compound	symmetry	theory	result
KNbOCl4	C2	r²SCAN+rVV10 shifted to the HSE06 gap	direct-transition absorption onset at α = 1 × 10⁴ cm⁻¹ 3.75 eV; theoretical absorption onset relative to the band gap 0.07 eV; direct-transition absorption onset at α = 10 × 10⁴ cm⁻¹ 3.89 eV; α$_{dir}$(589 nm) 0.00 per μm; ideal PCE at 0.5 μm absorber thickness (direct transitions only) 0.4 %
Au$_2$PtMn	I4/mmm	r2SCAN	cell volume per atom 16 A^3/atom